monoclinic Ru2NbZrSi2 (space group Pm), under an applied pressure of 4 GPa by PET-OMAD-S (machine-learned potential) → average volume per atom 14.7 Å3/atom
monoclinic TeMo3O12 (space group Pm) by rev-vdW-DF2 → average volume per atom 12.5 Å3/atom